First-principles data

2H-MoS$_{2}$ (P63/mmc) with a substitutional Ta_Mo density of 5.8×10²⁰ cm⁻³ (3.12% of the Mo sublattice), non-SOC calculation, bulk layered phase, ordered array of charge-neutral dopants, undoped lattice constants from r2SCAN+rVV10 by r²SCAN on r²SCAN+rVV10 geometries (remark: the same calculation in HSE06 missed its lab check) => c-axis optical mass m*$_{opt}$ (undoped host, rigid bands, same hole concentration) 1.10 m0, optical effective mass in the plane normal to c of the pure host with the Fermi level rigidly shifted to give the same hole density 0.759 m0
rutile GeO$_{2}$ (P42/mnm) containing 7.5×10²⁰ cm⁻³ substitutional Ta on Ge sites (2.08% site fraction), neutral dopants on a regular lattice, r2SCAN cell of the dopant-free crystal, SOC off by DFT-r2SCAN (remark: the same calculation in HSE06 missed its lab check; dopant states pin the Fermi level, so the carrier count is an estimate) => c-axis optical effective mass of the undoped host at the same electron density in the rigid-band approximation 0.281 m0, conductivity effective mass perpendicular to c (pristine host, rigid-band model, same electron density) 0.356 m0